Computed values

| Formula | Symmetry | Theory | Remark | E_form [eV/atom] |
|---|---|---|---|---|
| Cu2AgAsS4 | Pmn21, No. 31 | MS-PBEl | doubtful: it includes the strain energy of another functional's geometry | -0.07 |